Computed values

AsIn3P2 [Cm] was studied in MACE-MPA-0 (machine-learned potential), where its enthalpy of formation equals -0.23 eV atom⁻¹.

Within PET-OMat-S (machine-learned potential), YRe2SiC [Cmcm] is found to have an enthalpy of formation of -0.48 eV atom⁻¹.

C4MoTaV2 [C2/m] was studied in PET-OMAD-S (machine-learned potential), where its enthalpy of formation equals -0.41 eV atom⁻¹.

Al3Cu2 [P-3m1] was studied in DFT (PBEsol), where its enthalpy of formation equals -0.18 eV atom⁻¹.

GeSe6Sn2 [C2/m] was studied in revTPSS (remark: doubtful: it includes the strain energy of another functional's geometry), where its enthalpy of formation equals -0.34 eV atom⁻¹.

C3Si8Sn [C222] was studied in PET-OMat-S (machine-learned potential), where its enthalpy of formation equals 0.32 eV atom⁻¹.

Within DFT (PBE), Al3GaP4 [P-43m] is found to have an enthalpy of formation of -0.58 eV atom⁻¹.

AlGa3InN5 [P2/m] was studied in MACE-MPA-0+D3(BJ) (machine-learned potential), where its enthalpy of formation equals -0.32 eV atom⁻¹.

Within AM05, BiIn [P4/nmm] (remark: doubtful: it includes the strain energy of another functional's geometry) is found to have an enthalpy of formation of 0.00 eV atom⁻¹.

Within DFT (PBEsol), MgZn2In2O6 [R3m] is found to have an enthalpy of formation of -1.73 eV atom⁻¹.

Within SevenNet-l3i5 (machine-learned potential), La3LuO14Zr4 [R-3m] is found to have an enthalpy of formation of -3.45 eV atom⁻¹.

Within DFT (PBE), Au5Li2 [C2/m] is found to have an enthalpy of formation of -0.28 eV atom⁻¹.